Compound  Space group  Method  Computed band gap E_g [eV]  expt.
cubic perovskite sodium antimonate  -  HSE06  1.37  NaSbO3 (ilmenite, R-3): band gap 3.6 eV
rubidium tribromide  P2₁  G0W0 with spin-orbit coupling  4.40  -
PaGa₃  Pm-3m  r²SCAN  0.00  -
rubidium tetrafluoroborate  R3m  r²SCAN  8.78  -
LiAsTe₂  R-3m  r2SCAN+rVV10  1.00  -
UTiNb2O10  Fddd  HSE06  4.12  -
Rh₂UO₆  P-31m  HSE06  1.63  -
KTl4S2I  I4/mcm  r2SCAN+rVV10  0.78  -